Calculated properties

Formula, Space group, Theory, Result
PuHg2TlBr8, P-1, r²SCAN+rVV10 shifted to the HSE06 gap, calculated optical absorption onset relative to E_g 0.90 eV; direct absorption edge (α = 10 μm⁻¹) 4.93 eV; α_dir(589 nm) 0.00 per μm; maximum theoretical PV efficiency for a 0.5-micrometer-thick absorber (direct absorption only) 2.0 %
Pd4Ti3Sb4, Pm, r2SCAN meta-GGA, ΔE_f -0.56 eV/atom
LaRhAuAl2, P4/nmm, r2SCAN meta-GGA, electron occupation of the 5d subshell per lanthanum atom 2.1; band center ε_5d − E_F of occupied La states -2.59 eV; electron occupation of the 4f subshell per lanthanum atom 0.2; band center ε_4f − E_F of occupied La states -1.95 eV; electron occupation of the 4d subshell per rhodium atom 8.5; band center ε_4d − E_F of occupied Rh states -2.78 eV
BiIn2Ba, Cmcm, r²SCAN+rVV10, 5d-projected local density of states at the Fermi level per eV per barium atom 0.27; 5s-projected local density of states at the Fermi level per eV per indium atom 0.087; 5p-projected local density of states at the Fermi level per eV per indium atom 0.29; 6s-projected local density of states at the Fermi level per eV per bismuth atom 0.057; 6p-projected local density of states at the Fermi level per eV per bismuth atom 0.40
GaNbTaC, P6_3mc, r2SCAN meta-GGA, imaginary part of the dielectric constant due to interband transitions at 0.5 eV 27; imaginary part of the dielectric constant due to interband transitions at 0.75 eV 27; imaginary part of the dielectric constant due to interband transitions at 1 eV 24; imaginary part of the dielectric constant due to interband transitions at 1.25 eV 23; imaginary part of the dielectric constant due to interband transitions at 1.5 eV 20; imaginary part of the dielectric constant due to interband transitions at 2 eV 16
YSeS, Immm, r²SCAN shifted to the HSE06 gap, n(0) 2.64; electronic part of the relative permittivity (ε_el) 6.97; optical constant n at 589 nm 2.83; birefringence Δn at long wavelengths 0.404; birefringence at 589 nm 0.533; direct absorption edge (α = 1 μm⁻¹) 1.98 eV
Pt2Ca2Sr3, C2/c, r2SCAN meta-GGA, mean Bader basin volume V_Bader of Sr 25.3 Å3; mean Bader basin volume V_Bader of Ca 22.6 Å3; mean Bader basin volume V_Bader of Pt 55.1 Å3
C16H8N6, P21/c, r²SCAN+rVV10, first-neighbor distance r(C–H) 1.08 Å; first-neighbor distance r(C–N) 1.16 Å; smallest nitrogen–nitrogen separation d_min 1.31 Å; smallest carbon–carbon separation d_min 1.38 Å